According to r2SCAN on r2SCAN+rVV10 geometries, a surface O atom (bonded to 2 Al, and to Hf of the adsorbate; level with the adsorbate-free surface's top heavy atom) beside the adsorbed product of the step O-H* + Hf(OMe)4 → O-Hf(OMe)3* + MeOH on hydroxylated (0001) surface of α-Al₂O₃ with a bridging OH density of 15.3 nm⁻² (coverage 0.73 per nm²) (remark: the product may have lower forms) has an atoms-in-molecules (AIM) charge on O in the ground state of -1.50 e and an O Bader charge (core-hole state, incl. hole charge) of -0.87 e.

According to r2SCAN on r2SCAN+rVV10 geometries, a surface O atom (bonded to H, and to Ga of the adsorbate; accepting an H bond from O; 1.2 Å above the adsorbate-free surface's top heavy atom) beside reacted GaMe (split into GaHO (with OH from the slab, with no bond to the surface) and CH3 (on Si)) on α-cristobalite SiO2(101) with 4.9 single silanols per nm² (coverage 0.61 per nm²) (remark: other products may be lower) has an atoms-in-molecules (AIM) charge on O in the ground state of -1.29 e and an O Bader charge (core-hole state, incl. hole charge) of -0.80 e.

According to r2SCAN on r2SCAN+rVV10 geometries, an O atom (bonded to 3 Ru of the surface; one of 3 alike) of reacted O3 (split into 3 × O (on Ru)) on adsorbate-free Ru(0001) (coverage 0.99 per nm²) (remark: other products may be lower) has an atoms-in-molecules (AIM) charge on O in the ground state of -0.83 e, an O Bader charge (core-hole state, incl. hole charge) of -0.64 e, an adsorbate's uptake of Bader electrons in response to core ionisation (overstates the charge transfer) of 0.81 and an initial-state O 1s CLS range over like atoms (max − min) of 0.09 eV.

According to r2SCAN, the oxygen self-interstitial complexed with substitutional tin on the hafnium site in monoclinic HfO₂ (space group #14) (charge 0, on the O site with 3 Hf at 2.04 to 2.14 Å) has a Bader charge of one O atom 1.2 Å from the defect center of -0.71 e, a Bader charge of one O atom 1.4 Å from the defect center of -0.71 e, a Bader charge of one O atom 2.0 Å from the defect center of -1.34 e, an average net Bader charge of 2 oxygen atoms at a distance of 2.1 Å from the defect centre of -1.31 e, a Bader charge of one Hf atom 2.5 Å from the defect center of 2.66 e and a Bader charge of one Hf atom 2.6 Å from the defect center of 2.65 e.

According to r2SCAN, substitutional gold on the gallium site in InGaZnO₄ (space group #10) (Ga and Zn ordered in rows, charge 0, atom: O with 2 Zn at 1.91 Å and 1 Ga at 1.92 Å, 2.5 Å from the defect) has a QTAIM atomic charge of O in the ground state of -1.25 e and a change in O Bader charge relative to the perfect crystal of 0.05 e.

According to r2SCAN on r2SCAN+rVV10 geometries, a surface O atom (bonded to 6 La; 3.2 Å below the surface's top heavy atom; one of 2 alike) of (0001) face of hexagonal-phase La₂O₃ after hydroxylation, with OH at an areal density of 10.0 nm⁻² (remark: one of several forms of this termination; the surface is metastable, as it has a lower form) has an atoms-in-molecules (AIM) charge on O in the ground state of -1.40 e and an initial-state O 1s CLS range over like atoms (max − min) of 0.16 eV.